Simulation summary

Compound & Space group & System & Theory & Remark & Formation energy [eV] \\
\hline
Sc6BiO12 & R-3 & V_O[0] defect (3-fold site), 38-atom cell, from the pure elements & MACE-MPA-0 (machine-learned potential) & - & 0.48 \\
HgZn3STe3 & P3m1 & Hg_S[0] defect, 32-atom cell, from the pure elements & HSE06 & doubtful: it includes the strain energy of another functional's geometry & 3.47 \\
Sc3Ir2Co & P-3m1 & neutral Ir vacancy (site 1 of 3), 36-atom cell, from the pure elements & SevenNet-0 (machine-learned potential) & - & 2.57 \\
CdZn3Sn2O8 & R-3m & neutral Zn-on-Sn antisite, 28-atom cell, from the pure elements & HSE06 & doubtful: it includes the strain energy of another functional's geometry & 4.17 \\
Nb4WSe10 & Cm & V_Se[0] defect (site 6 of 10), 45-atom cell, from the pure elements & rev-vdW-DF2 & doubtful: it includes the strain energy of another functional's geometry & 2.53 \\
Au7Sb3 & P-1 & V_Au[0] defect (site 1 of 4), 30-atom cell, Au-rich & GGA-PBEsol & - & 0.08 \\
In2GaAl2As5 & Imm2 & neutral Al-on-In antisite (site 1 of 2), 30-atom cell, from the pure elements & GGA-PBEsol & - & -0.51 \\
PdRh2S4 & I41/amd & S_Rh[0] defect, 28-atom cell, from the pure elements & HSE06 & doubtful: it includes the strain energy of another functional's geometry & 2.80 \\